Simulation summary

Crystal; Symmetry; Case; Method; Remark; Surface energy [J/m²]; experimental value
(11-20) ZrMoN2 surface; #187; film 6.0 angstroms in thickness; DFT-PBEsol; -; 1.95; -
(001) In3GaBi4 surface; #121; film 9.8 angstroms in thickness; r2SCAN+D3(BJ); doubtful: it includes the strain energy of another functional's geometry; 0.27; -
(010) Nb2S5 surface; #59; film 15.1 angstroms in thickness; DFT-PBE; doubtful: it includes the strain energy of another functional's geometry; 0.27; -
(10-10) wurtzite GaAs surface; -; film 6.9 angstroms in thickness; PET-OMAD-S+D3(BJ) (machine-learned potential); -; 0.84; GaAs (zinc-blende, F-43m): surface energy 0.86 J/m² ((110) face)